First-principles data

Mn3WO6 (space group R3) by r²SCAN+U -> net magnetization 0.50 μ_B/atom
BiCuInSe4 (space group C2/m) by r²SCAN+rVV10 -> net magnetization 0.00 μ_B/atom
Pd2VSe4 (space group Pbam) by DFT (r2SCAN) -> net magnetization 0.00 μ_B/atom
FeP3N6 (space group Fdd2) by r²SCAN+rVV10 -> net magnetization 0.00 μ_B/atom
BaLa5Ir3 (space group P21/m) by DFT (r2SCAN) (remark: the magnetic order is undecided) -> net magnetization 0.03 μ_B/atom
SiCO4 (space group C2) by r²SCAN+rVV10 -> net magnetization 0.00 μ_B/atom
BaLa2Ga2As4 (space group Pc) by DFT (r2SCAN) -> net magnetization 0.00 μ_B/atom
BiMnRhSe4 (space group P21/c) by r²SCAN+rVV10 -> net magnetization 0.00 μ_B/atom